First-principles data

With RPBE, we obtain for the (001) surface of tetragonal MnRh2SbZn [P4/nmm, No. 129] an adsorption energy of whole O2 in RPBE of -1.24 eV.